Simulation summary

* C4NbSi3 (No. 156): PET-OMat-S (machine-learned potential) bulk modulus 195 GPa